Computed values

Formula  Space group  System  Theory  Remark  Result
self-trapped holes (a peroxide at charge +2) in amorphous Ga-Zn oxide (Ga:Zn = 1:2)  -  on atoms within a few Å of an O site at the top of the valence band, originally bonded to Zn at 1.81 Å, Zn at 1.89 Å, Zn at 1.89 Å  DD-PBE0  a learned potential made the glass; not checked against measurements, and a related check on crystals missed; a single hole may be bound too weakly; one site in one model; includes a lasting rearrangement of the glass; a lower form of another sort isn't counted  effective correlation energy U_eff -0.99 eV
gas-phase dissociative electron attachment e⁻ + GaMe(dmae) → GaMe + dmae⁻  -  dmae: 2-dimethylaminoethoxo  B2GP-PLYP-D3(BJ)//ωB97X-D3(BJ)  not checked against measurements  thermodynamic threshold (T = 0 K) 1.21 eV
methylated a-SiO₂ representing SiOCH, with surface densities of 2.8 nm⁻² for Si-CH₃ and 1.4 nm⁻² for OH  -  reaction OH* + Hacac → acac* + H2O (Hacac = acetylacetone (enol)), 1.45 nm² cell  optB88-vdW//r²SCAN+rVV10  not checked against measurements; one patch of a glass that a learned potential made; the slab may have a lower form  E(adsorbed products) − E(separated reactants) 0.06 eV; ΔEr for non-interacting reactants going to non-interacting products 0.10 eV; energy cost of desorbing the volatile by-product 0.04 eV
elementary step Ti(C₂H₅)F₃* + H* ⟶ TiF₃* + C₂H₆* on Al-terminated γ-phase TiAl(110)  -  -  RPBE//rev-vdW-DF2  this method puts whole depositions too far uphill; may include the slab's own magnetism  reaction energy with each species adsorbed separately 0.00 eV
elementary step Al(C₂H₅)₂Cl* → Al(C₂H₅)₂* + Cl* at the Al/Ni-terminated (110) surface of NiAl  -  -  optB88-vdW//rev-vdW-DF2  this method puts whole depositions too far uphill  reaction energy with each species adsorbed separately 0.26 eV
bare Ru(0001)  -  reaction EtSH → C2H5S* + H* (by C-H scission; EtSH = ethanethiol), 1.01 nm² cell  r²SCAN+rVV10  -  dTS(C–H) of the bond cleaved in the reaction 1.45 angstrom; lower bound on the saddle-point imaginary frequency 893 cm-1
α-GeSe  Pnma  interstitial B  HSE06  this charge state isn't settled  nearest-neighbor B-Se distance (charge state +3) 2.07 angstrom; nearest-neighbor B-Se distance (charge state +1) 2.04 angstrom; nearest-neighbor B-Se distance (charge state 0) 2.05 angstrom
Ca–Zr pair (neutral atoms, isolated)  -  lowest electronic state found, spin-unrestricted  scalar-relativistic r²SCAN  -  net unpaired electron count at an internuclear distance of 2 Å 4
amorphous In-Ga-Zn-O (In:Ga:Zn = 2:1:1)  -  O atom (bonded to 2 In and 1 Zn at 2.00 to 2.11 Å), defect-free, quenched sample 1  r²SCAN with semicore states  such values missed their lab check; a learned potential made the glass; the sign means little, as η is near 1  ¹⁷O quadrupole coupling constant (C_Q) -2.65 MHz
Zr₂Si  I4/mcm, tetragonal  zirconium-on-silicon antisite defect  PBEsol + dilute-defect thermodynamics  not checked against measurements  E_f^eff (300 °C, stoichiometric) 3.05 eV; apparent defect formation energy at 300 °C, 0.2 at.% excess Si 5.49 eV; apparent defect formation energy at 300 °C, 0.2 at.% excess Zr 0.00 eV
a-In-Ga-Zn-O (In:Ga:Zn = 10:1:1) containing an F_i defect  -  at a site where it rests at charge -1 as a fluoride ion, with F bonded to Zn at 1.98 Å, In at 2.22 Å, In at 2.54 Å, Fermi level at the conduction band minimum, against ½F2  r2SCAN  a learned potential made the glass; not checked against measurements; one site in one model  energy required to form the defect in charge state -1 -3.07 eV
B at the coincidence interface of Ir(111) with Ti(0001)  -  one solute atom per 1.02 nm², matched at 16:13 surface cells, rotated by 13.9°, Ti strained by 2.7% and 2.7%  r2SCAN  not checked against measurements; an idealized interface, with no sites tried inside the Ti; the interface's composition is only metastable; the conductor would break within itself first  free-surface segregation energy from an interstitial site in bulk Ir (negative if bound) (solute on the Ti fracture surface) -1.28 eV
VSi₂  P6₂22, hexagonal  vanadium self-interstitial  r²SCAN + dilute-defect thermodynamics  not checked against measurements; a host atom left its site as it relaxed; may not be converged with the cell's size  effective energy of formation of the defect at low temperature, stoichiometric crystal 5.87 eV
reaction SiO* → O* + Si* on Si-terminated MnP-type RhSi(011) (axes b < a < c)  -  -  RPBE//rev-vdW-DF2  -  forward barrier Ea,fwd, referenced to the adsorbed reactant 1.13 eV; apparent activation barrier, referenced to the gas-phase reactant -1.29 eV
TiSi₂  Fddd, orthorhombic  free-standing (001) slab, 1.7 nm thick,, with a the shortest axis and c the longest, 8 atomic layers, with 5.1 F atoms/nm² adsorbed in an ordered layer on the top face  r2SCAN  this method missed its lab check on elements' work functions  mean work function φ (upper and lower surfaces) 4.68 eV
bare Cu(111)  -  In atom (in ClIn; bonded to Cl, and to 3 Cu of the surface) of reacted InCl3 (split into ClIn (on Cu) and 2 × Cl (on Cu)), coverage 1.14 per nm²  r²SCAN ΔSCF on r²SCAN+rVV10 geometries  its lab check passed, but had no case like this; its calibration, in a metal, may not carry over; other products may be lower  BE(In 3d5/2) relative to the Fermi edge with single-line experimental calibration 444.31 eV
single hydrogen atom at an oxygen vacancy site in amorphous In-Ga-Zn oxide, cation ratio In:Ga:Zn = 1:3:6  -  charge -1, with H bonded to Ga at 1.78 Å, Zn at 1.88 Å, Zn at 1.95 Å, and 2.68 Å from the nearest O  r2SCAN  a learned potential made the glass; this method's wavenumbers just missed their lab check  highest harmonic vibrational frequency of H 1209 cm-1; Bader charge on H -0.50 e
gas-phase dissociative electron attachment e⁻ + NC4H8 → C4H7N (SMILES C1=NCCC1) + H⁻  -  parent molecule: the neutral radical of the pyrrolidino ligand  r²SCAN-D4//ωB97X-D3(BJ)  not checked against measurements  thermodynamic threshold (T = 0 K) 0.79 eV
monoclinic HfO2  P21/c  interstitial F, net spin 2 μB at charge +1 and 1 μB at charge 0, in a metastable form at charge 0  HISS  the same atoms are lower as another defect; such values missed their lab check  vertical luminescence energy for conduction-band electron capture, initial defect charge +1 3.74 eV
the aqueous equilibrium [TaF(OH)5]⁻ + HF ⇌ [TaF2(OH)4]⁻ + H2O  -  -  ωB97M-V/SMD//B3LYP-D4 with no outer waters  not checked against measurements, and ωB97M-V/SMD's mean absolute error on binding constants is 8.1 log units  logarithmic equilibrium constant log K at 25 °C 10.5; ΔrG° at 25 °C -59.8 kJ/mol
cubic Dy₂O₃  -  interstitial tungsten  r2SCAN  -  net atomic charge of W from Bader analysis, defect charge state +6 3.03 e; net atomic charge of W from Bader analysis, defect charge state +5 2.68 e; net atomic charge of W from Bader analysis, defect charge state +4 2.28 e; net atomic charge of W from Bader analysis, defect charge state +3 1.82 e; net atomic charge of W from Bader analysis, defect charge state +2 1.43 e; net atomic charge of W from Bader analysis, defect charge state +1 1.05 e
CO on P's site in free-standing monolayer phosphorene  -  -  r²SCAN+rVV10  depends on the cell's size; such values missed their lab check  donor level (+/0) above Ev -0.29 eV; donor level (+/0) below Ec 1.32 eV; absolute (+1/0) transition level (vacuum level = 0) -5.48 eV
zinc blende ZnO doped with 16.7% Mg on the cation sites  -  stress-free, one quasi-random Zn40Mg8O48 cell  r²SCAN+rVV10  not checked against measurements  a-axis length 4.540 angstrom
antiparallel ZrSe₂ bilayer undergoing an interlayer translation from the AbC AcB to the AbC BaC registry  -  under a vertical pressure of 2 GPa, sites lettered from the bottom, anions in capitals  r²SCAN+rVV10  not checked against measurements  in-plane lattice constant held at the single-layer value 3.791 angstrom; change in the electrostatic potential step (top vacuum minus bottom vacuum) -156.8 mV; switchable P_2D (half the absolute change in vertical dipole per area) 0.694 pC/m; sliding energy barrier 25.26 meV per unit cell; area-normalised energy barrier to interlayer sliding 2.029 meV Å⁻²; max. interlayer shear stress 465 MPa